Simulation summary

| formula | functional | remark | thermochemical threshold Eth(0 K) [eV] |
|---|---|---|---|
| the gas-phase dissociative ionization e⁻ + AsH2 → AsH + H⁺ + 2 e⁻ | r2SCAN-D4//ωB97X-D3(BJ) | not checked against measurements | 16.54 |
| gas-phase ion-pair formation e⁻ + GeH2MeCl → GeH2Cl⁻ + CH3⁺ + e⁻ | PBE0-D3(BJ)//ωB97X-D3(BJ) | not checked against measurements | 11.05 |
| gas-phase dissociative ionization e⁻ + P(tBu) → P⁺ + tBu + 2 e⁻ | B2GP-PLYP-D3(BJ)//ωB97X-D3(BJ) | not checked against measurements | 12.71 |
| the gas-phase dissociative ionization e⁻ + TiCl4 → TiCl3⁺ + Cl + 2 e⁻ | CCSD(T)//ωB97X-D3(BJ) | not checked against measurements; some of this molecule's thresholds have a large triples correction | 12.82 |